Ge(100)-(2×1), with one SH and one H on each dimer, and every SH on the same side of the row, surface Ge atom (bonded to 4 Ge; 3.4 Å below the surface's top heavy atom; one of 8 alike) / r2SCAN on r2SCAN+rVV10 geometries / Bader atomic charge q(Ge) in the electronic ground state: -0.02 e / Ge Bader charge (core-hole state, incl. hole charge): -0.37 e